Compound	Symmetry	Functional	Adhesion energy per unit area on Cu(111) calculated with r2SCAN+rVV10 [J/m^2]	Wetting ratio with the copper (111) surface calculated using r2SCAN with the rVV10 van der Waals correction
Ti8ON7	Fm-3m	r2SCAN+rVV10	2.02	0.54